With HSE06+D3, we obtain for monoclinic SbSe2 [#12] a computed smallest direct gap of 1.423 eV.
Calculations on C10H10O4Te2 [P-1] (at 1.5 GPa) with SG4 yield a computed smallest direct gap of 2.540 eV.
With hybrid DFT (HSE06), we obtain for orthorhombic LiCN [#62] a computed smallest direct gap of 7.406 eV.
Calculations on tetragonal Cd3Mg2Se5 [#119] with hybrid DFT (HSE06) yield a computed smallest direct gap of 2.203 eV, a shear modulus (Hill average) of 16.81 GPa, a Young's modulus (Hill average) of 45.32 GPa, an elastic constant C11 of 77.57 GPa, an elastic constant C12 of 29.17 GPa and an elastic constant C13 of 42.97 GPa.
Calculations on monoclinic C2F4 [#14] (at p = 2 GPa) with HSE06+D3 yield a computed smallest direct gap of 6.729 eV.
Calculations on tetragonal MgCdS2 [#122] with hybrid DFT (HSE06) yield a computed smallest direct gap of 3.242 eV.
With DD-r²SCANH, we obtain for monoclinic C10H10O2S2 [#15] (+1.5% biaxial (010) strain at constant perpendicular cell length) a computed smallest direct gap of 6.505 eV.
With r²SCAN-L, we obtain for monoclinic TlH2N [#11] ((001) biaxial strain, ε = +1%) (remark: doubtful: a label or description may not fit the structure that was computed) a computed smallest direct gap of 1.246 eV.
Calculations on cubic SnBeLi2 [#216] with hybrid DFT (HSE06) (remark: doubtful) yield a computed smallest direct gap of 1.232 eV.
Calculations on orthorhombic CI3F [#62] (constrained to the CBr3F lattice) with r²SCAN+D3(BJ) yield a computed smallest direct gap of 1.855 eV.
Calculations on orthorhombic Ti2S2TeSe [#26] (constrained to the Sn2S2TeSe lattice) with HSE06+D3(BJ) yield a computed smallest direct gap of 0.765 eV.
With DFT (LDA), we obtain for monoclinic Al3InSTe5 [#8] (at p = 4.5 GPa) a computed smallest direct gap of 0.420 eV.
Calculations on orthorhombic HfSi3C4 [#38] with MN15-L yield a computed smallest direct gap of 1.969 eV.
With DFT (LDA), we obtain for trigonal TeAsCl [#156] a computed smallest direct gap of 0.973 eV.
With MS0, we obtain for cubic SnNiLuLi [#216] a computed smallest direct gap of 1.002 eV.
With MN15-L, we obtain for orthorhombic ScHSSe [#36] a computed smallest direct gap of 2.170 eV.